Calculated properties

When Ta2Se3 (P2_1/m) (under biaxial strain of -3% in the (010) plane, other dimensions fixed) is calculated with r2SCAN+SOC, the average DOS within approximately ±0.2 eV of the Fermi level is 0.346 states/eV per atom, the E(ε) − E(0) is 23.62 meV per atom and the mean in-plane normal stress in the tension-positive convention is -6.883 GPa.
When Cu3CoTi4 (P4mm) is calculated with r2SCAN-L, the average DOS within approximately ±0.2 eV of the Fermi level is 0.790 states/eV per atom.
We ran r2SCAN on AgNb2 (Fmmm) and found that its average DOS within approximately ±0.2 eV of the Fermi level is 0.652 states/eV per atom and its average vF is 4.654 10⁵ m/s.
When AlCu2Ni2 (I4/mmm) (biaxially strained by +2% in the (001) plane) is calculated with WC, the average DOS within approximately ±0.2 eV of the Fermi level is 0.474 states/eV per atom.
When MoCr3Nb2 (R-3m) (under biaxial strain of +1% in the (0001) plane, other dimensions fixed) is calculated with HSE06, the average DOS within approximately ±0.2 eV of the Fermi level is 0.592 states/eV per atom, the E(ε) − E(0) is 4.960 meV per atom and the mean in-plane normal stress in the tension-positive convention is 5.385 GPa.
When ScO2 (scandium dioxide) (P-1) (uniaxially strained by +3% along [001]) is calculated with r2SCAN+D3(BJ), the average DOS within approximately ±0.2 eV of the Fermi level is 0.303 states/eV per atom, the E(ε) − E(0) is 4.172 meV per atom and the uniaxial stress σ (positive in tension) is 4.121 GPa.
We ran r2SCAN on Pt2Ge (I4/mmm) and found that its average DOS within approximately ±0.2 eV of the Fermi level is 0.254 states/eV per atom and its average vF is 10.85 10⁵ m/s.
We ran r2SCAN on Hf2ZrCN2 (P3m1) and found that its average DOS within approximately ±0.2 eV of the Fermi level is 0.259 states/eV per atom.
When CuCaC2 (Amm2) is calculated with r2SCAN, the average DOS within approximately ±0.2 eV of the Fermi level is 0.288 states/eV per atom, the average vF is 4.744 10⁵ m/s, the polarization-averaged intraband plasma energy is 3.849 eV and the direction-averaged ρλ is 17.41 10⁻¹⁶ Ω m².
We ran vdW-DF-cx on LaBr2 (lanthanum dibromide) (R3m) (biaxially strained by +2.4% in the (0001) plane) (remark: doubtful: the average over energy may be far from the value at the Fermi level itself, and can even change the other way) and found that its average DOS within approximately ±0.2 eV of the Fermi level is 1.462 states/eV per atom.
We ran HISS on BaAs2InS4 (I222) (on the lattice of BaAu2InS4) and found that its average DOS within approximately ±0.2 eV of the Fermi level is 0.210 states/eV per atom.
When Ru2CO (I4_1/amd) is calculated with r2SCAN, the average DOS within approximately ±0.2 eV of the Fermi level is 0.797 states/eV per atom.
When Ag4ScZr3 (I4mm) is calculated with AM05, the average DOS within approximately ±0.2 eV of the Fermi level is 0.644 states/eV per atom.
When AgZnSr (P-6m2) (at the lattice parameters of SrAuAg) is calculated with HSE06, the average DOS within approximately ±0.2 eV of the Fermi level is 0.545 states/eV per atom.
When V3N (P6322) (on the lattice of Co3N) is calculated with OFR2, the average DOS within approximately ±0.2 eV of the Fermi level is 0.952 states/eV per atom.
We ran PBEsol on BiAu3Te4 (C2/m) (at the lattice parameters of Ag3BiTe4) and found that its average DOS within approximately ±0.2 eV of the Fermi level is 0.359 states/eV per atom.
When Al4Cu3Ru (Cmmm) is calculated with r2SCAN, the average DOS within approximately ±0.2 eV of the Fermi level is 0.313 states/eV per atom.
When PdRuSc2 (P4/mmm) (at the lattice parameters of Sc2RuNi) is calculated with r2SCAN+SOC, the average DOS within approximately ±0.2 eV of the Fermi level is 0.278 states/eV per atom.
When Hf2TaSe3Te3 (P3m1) (-1.5% biaxial strain in the (0001) plane) is calculated with optB88-vdW, the average DOS within approximately ±0.2 eV of the Fermi level is 0.422 states/eV per atom, the E(ε) − E(0) is 4.661 meV per atom and the mean in-plane normal stress in the tension-positive convention is -1.895 GPa.
When Lu2IrNi3 (R-3m) (on the lattice of Sc2IrNi3) is calculated with LDA, the average DOS within approximately ±0.2 eV of the Fermi level is 0.817 states/eV per atom.
We ran rev-vdW-DF2 on RuIr3 (Cmmm) and found that its average DOS within approximately ±0.2 eV of the Fermi level is 0.914 states/eV per atom and its average vF is 6.671 10⁵ m/s.
We ran WC on VNbN (P31m) and found that its average DOS within approximately ±0.2 eV of the Fermi level is 0.463 states/eV per atom.
We ran HSE06 on AlNiSc2 (P4/mmm) and found that its average DOS within approximately ±0.2 eV of the Fermi level is 0.420 states/eV per atom and its average vF is 5.979 10⁵ m/s.
When Mg6LaHf (P4/mmm) is calculated with HSE06, the average DOS within approximately ±0.2 eV of the Fermi level is 0.460 states/eV per atom.